* polar orthorhombic (Pca21) HfO2 with Y on 12.5% of the cation sites and compensating vacancies on 3.12% of the O sites, with the dopants filling adjacent cation planes in turn, normal to the polar phase's b axis, stress-free, Hf28Y4O62 cell, uniform polarization reversal with oxygen crossing the cation planes, through Pbcm: PBEsol (remark: the same calculation in r2SCAN+rVV10 missed its lab check; real films switch at far lower fields) intrinsic coercive field from max. dE/dP along the path, forward switching 17.5 MV/cm, theoretical intrinsic coercivity from the steepest slope of the polarization-reversal path, backward 19.7 MV/cm
* wurtzite GaN (space group P63mc), Ge on Ga's site next to In on Ga's site, charge +1, atom: In with 4 N at 2.09 to 2.14 Å, part of the defect: PBEsol ΔSCF on r²SCAN geometries (remark: such values missed their lab check, which had only other elements) In 3d binding energy minus that of indium substituting for gallium in charge state 0 0.47 eV
* CH3 adsorbed on Si-terminated C54-TiSi2(111) precovered with 3.9 (Cp) per nm², 1.82 nm² cell: rev-vdW-DF2 (remark: the layer has a lower arrangement that the search missed) nearest surface Si distance from adsorbate C 1.93 angstrom, d(C–H) in the adsorbate 1.10 angstrom
* C at an interstitial site near the interface of nitrided SiO2 on 4H-SiC(11-20), 0.9 Å into the 4H-SiC from interface 2, bonded to 1 C + 2 Si at charge +2, bonded to 4 Si at charge -2: r2SCAN (remark: one site in one model; the defect moves or rebonds away from this site; the same calculation in HSE06 missed its lab check) Fermi level above the 4H-SiC VBM at which charge states +1 and 0 have equal formation energy 0.82 eV
* amorphous Ga-Zn oxide (Ga:Zn = 5:1), Ga atom (bonded to 5 O; 3.97 Å from the defect) at interstitial H (charge -1; as a hydroxyl; nearest metals Ga at 2.4 Å, Ga at 2.5 Å, Ga at 2.6 Å, Ga at 3.1 Å and Ga at 3.2 Å): LAK on r²SCAN geometries (remark: such values missed their lab check; a learned potential made the glass; metals trap two of the electrons; includes a lasting rearrangement of the glass) gallium-71 quadrupolar coupling C_Q 11.8 MHz
* Ga dangling bond back-bonded to three As atoms near the HfO2/GaAs(110) interface, 1.0 Å into the GaAs from interface 2, the lower (110) face of GaAs against HfO2, total charge 0, reaction: Ga• + H2O → Ga-OH + H: HISS (remark: one path at one site in one model; the dangling bond's spin starts on another atom; the released atom ends up bonded, not free; the reactants have a lower arrangement; not checked against measurements) Ea (forward) 0.61 eV, ΔE = E_final − E_initial -0.52 eV
* Ta2N (space group P-31m), Pt diffusion by exchange with a vacancy, on Ta's site, paired with a vacancy of Ta: RPBE on r²SCAN geometries (remark: the same calculation in r2SCAN missed its lab check) activation energy of diffusion at a fixed vacancy concentration 2.96 eV
* MgO, vacancy-Na pair (V(O)–Na(Mg)), charge -1, atom: O with 5 Mg at 2.01 to 2.09 Å and 1 Na at 2.24 Å, 2.2 Å from the defect: r²SCAN ΔSCF (remark: such values missed their lab check) O 1s binding energy shift with respect to the pristine bulk -0.80 eV, initial-state component of the oxygen 1s XPS chemical shift, referenced to the defect-free host -0.84 eV, final-state relaxation contribution to the O 1s BE shift from the perfect-lattice value 0.04 eV
* WF6 adsorbed on a bare amorphous Al2O3 slab, coverage 0.90 per nm², intact: r²SCAN+rVV10 (remark: partly dissociated, with a bond stretched by over 18%; one small patch, and a learned potential made the glass; at best metastable, as a reacted form is lower in r2SCAN+rVV10) net charge of the adsorbed species by Bader partitioning -0.42 e, vacuum level shift ΔE_vac due to adsorption 0.34 eV
* bare Mo(110), band of the rock of CH3 bonded to Mo and Si (mixed with the rock of CH3 bonded to Si; the higher in wavenumber of 2 such; one mode per cell) at the reacting site before the step F* + SiMe3* → SiMe3F (earlier: SiMe3F dissociates at its bond to F), 1.1 nm² cell: PBEsol (remark: not checked against measurements) IR band intensity per simulation cell (electric field along the surface normal) 29 km/mol
* a shorted capacitor of tetragonal (P4mm) PbZr0.5Ti0.5O3 (001) between Rh(001) electrodes, 16 cation planes thick, ending in (Zr,Ti)O2 below and PbO above, ordered alloy, fcc Rh strained to fit the film, single domain: LDA on r²SCAN+rVV10 geometries (remark: not checked against measurements; the electrode is strained by up to 6.0%; an interface reacted) ΔΦBn (mean of top and bottom interfaces, up minus down polarization) 0.33 eV, energy difference between the two polarisation directions (upward minus downward) -0.62 J m-2
* single Co adatom on β-Si3N4(10-10) with 4.5 NH2 and 4.5 NH per nm², unreacted with the surface: PBEsol (remark: the same calculation in r2SCAN+rVV10 missed its lab check; may include a change of the surface itself) adsorption energy relative to the isolated gas-phase atom (positive = exothermic) 1.28 eV
* the reactant complex of the gas-phase protolysis TiCl4 + CH3CH2OH → Ti(CH3CH2O)Cl3 + HCl, singlet: ωB97M-V//ωB97X-D3(BJ) (remark: not checked against measurements) relative enthalpy at 298 K (vs. separated reactants) -51.3 kJ mol⁻¹
* ZrSi2 (space group Cmcm), (0 1 0) slab, C49 structure, axes c < a < b, 22.3 Å slab, with a stepped cut in a cell of 3.67 × 7.37 Å, on one of the slab's two faces, for the Si atom 2.31 Å below the outermost atom: r2SCAN partial charge from Bader analysis -1.16 e, closest Si–Si separation 2.309 angstrom
* amorphous mixed oxide of indium, gallium and zinc in the atomic proportions 1:1:2, hydroxyl's O at interstitial H (charge +1): r²SCAN ΔSCF (remark: a learned potential made the glass; without the cell's charged background, about 0.2 eV higher per unit of positive charge; some sites include a lasting rearrangement of the glass) mean O 1s core-level binding-energy shift over the 3 sites bonded to 1 In, 1 Ga and 1 Zn (relative to the O mean in the defect-free film) 1.89 eV, ΔBE(O 1s) vs. the defect-free film's O mean, avg. of the 9 sites bonded to 1 In + 2 Zn 1.51 eV, O 1s BE shift vs. the defect-free film's O mean (average of the 3 sites with 3 Zn as bonded neighbors) 1.46 eV
* α-cristobalite SiO2(101) with a single-silanol surface concentration of 4.9 × 10¹⁴ cm⁻², reaction O-GaMe2* + AcOH → O-GaMe(OAc)* + CH4 (co-reactant's ligand exchange; following O-H* + GaMe3 → O-GaMe2* + CH4; the grafted Ga is bonded to one O and one OH of the surface), 1.63 nm² cell: r²SCAN+rVV10 (remark: not checked against measurements; includes a rearrangement after desorption) energy change on desorption of the product molecule (adsorbed → gas) -0.21 eV
* a free-standing (100) film of 6 cation layers cut from cubic (fluorite, Fm-3m) CeO2, with 1 HCl taken up on each face per 29 Å² cell: HSE06 on r²SCAN+rVV10 geometries (remark: not checked against measurements) specific surface energy (mean of both faces, relative to the crystal and free HCl at 0 K) 0.52 J m-2, energy with respect to fluorite-type bulk (Fm-3m) and isolated HCl molecules at 0 K 160.1 meV per cation, ΔE per adsorbed HCl with respect to the clean film (negative when adsorption is favored) -1.856 eV
* bixbyite In2O3 (space group Ia-3), Tc on In's site, on the In site with 6 O neighbours at a mean 2.19 Å, net spin 1 μB at charge +3 and 2 μB at charge +2: HSE06 (remark: such barriers missed their lab check, and real ones can be far lower) classical e⁻ capture barrier (CCD curve crossing, q_initial = +3) 0.14 eV, Marcus barrier for electron capture in charge state +3 0.16 eV
* wurtzite ZnO (space group P63mc), Ag on Zn's site next to Sn on Zn's site, in its lowest form at each charge: r2SCAN (remark: one charge would lose its carrier to a band; not checked against measurements) double donor level (+/2+) above Ev -0.16 eV, pressure coefficient of ε(+2/+1) − EV -11 meV/GPa, pressure coefficient of the energy separation from the (+2/+1) level up to the CBM 21 meV/GPa
* a-Ta2O5 functionalized with OH at 4.7 groups/nm², C atom (bonded to 2 H, C and S) of intact adsorbed EtSH, coverage 0.79 per nm²: r²SCAN on r²SCAN+rVV10 geometries (remark: one small patch, and a learned potential made the glass; the surface is metastable, as it has a lower form) Bader effective charge of carbon in the ground state -0.11 e, Bader atomic charge q(C) in the core-hole final state, hole charge counted -1.09 e, gain in QTAIM electron population of the adsorbate due to the core hole (exaggerates the charge transfer) 0.13
* reaction Ti(CH3)(NH2)Cp2* + H* → Ti(NH2)Cp2* + CH4* on N/Ti-terminated TiN(100): harmonic transition-state theory on RPBE//rev-vdW-DF2 log₁₀(k1/s⁻¹), forward step, per site with θ = 1 for each adsorbed reactant, T = 200 °C 3.2, log₁₀(k1/s⁻¹), forward step, per site with θ = 1 for each adsorbed reactant, T = 300 °C 4.9, log₁₀(k1/s⁻¹), forward step, per site with θ = 1 for each adsorbed reactant, T = 400 °C 6.1, log10 of the reverse rate constant in s⁻¹ at 300 °C, per site at unit coverages -3.5
* aqueous reaction HF + H5FO9Si6 (SMILES F[Si]12O[SiH]3O[SiH]4O[SiH](O3)O[SiH](O[SiH](O4)O1)O2) → H6F2O9Si6 (SMILES O[SiH]1O[SiH]2O[SiH](O1)O[SiH]1O[SiH](O2)O[Si](F)(F)O1), undissociated molecules at 1 mol/L in pure water, no explicit solvent: PBE0-D3(BJ)/SMD//B3LYP-D4 (remark: checked against only a few measurements; the continuum hydrates HF too weakly) free-energy change ΔG from reactants to products at 25 °C -12.5 kJ mol⁻¹
* amorphous mixed oxide of indium, gallium and zinc in the atomic proportions 1:4:1, O atom (neighbours Ga at 1.84 Å (which has 4 O), Ga at 1.88 Å (4 O), In at 2.15 Å (6 O)), defect-free, quenched sample 8, 1 eV broadening, energy scale calibrated to ZnO's measured peak: r²SCAN with a full core hole (remark: such values missed their lab check; a learned potential made the glass) rising-edge energy at 0.25 Mb in the O K-edge absorption spectrum 532.38 eV, center of gravity of the O K-edge absorption from 528 to 548 eV 538.54 eV, O K-edge XANES peak energy (peak 1 of 2) 534.3 eV, absorption peak position E_peak at the O K edge (peak 2 of 2) 537.9 eV
* wurtzite AlN (space group P63mc), Zn on Al's site next to a vacancy of N, charge +1, spin 1/2, about Cs symmetry, nucleus: Al with 4 N at 1.88 to 1.91 Å, 2.99 Å from the atom with the most spin, mean of 2 alike: r²SCAN on HSE06 geometries (remark: the isotropic part lacks core polarization) ²⁷Al isotropic hyperfine coupling constant 6.44 MHz, b(²⁷Al) = (A∥ − A_iso)/2 0.52 MHz